First-principles data

- amorphous InGaZnO4 with a low mass density of 5.53 g cm⁻³, Ga atom (bonded to 5 O; 3.84 Å from the defect) at interstitial H (charge -1; as a hydroxyl; nearest metals Zn at 2.4 Å, Zn at 2.4 Å, Ga at 2.5 Å, In at 2.9 Å and Ga at 2.9 Å): HSE06 on r2SCAN geometries (remark: such values missed their lab check; a learned potential made the glass; metals trap two of the electrons, and in HSE06 such forms are almost never as stable as charge +1; includes a lasting rearrangement of the glass) ⁷¹Ga NMR quadrupolar coupling parameter C_Q 13.3 MHz